DFT results

formula & symmetry & method & calculated E$_{g}$ [eV] \\
\hline
ordered Ba$_{0.5}$Sr$_{0.5}$Hf$_{0.5}$Zr$_{0.5}$O$_{3}$ & Pmmm & PBE0@PBE & 5.97 \\